First-principles data

At the r²SCAN+rVV10 level, Rh(001) in contact with ZnO(11−20) (wurtzite type) (remark: this method failed a lab check: a work of adhesion's change between two substrates) shows a work of interfacial separation per unit area of 1.89 J m⁻², an effective work of adhesion min(W_sep, 2γ_metal) of 1.89 J m⁻² and a wetting angle θ of 113 degrees.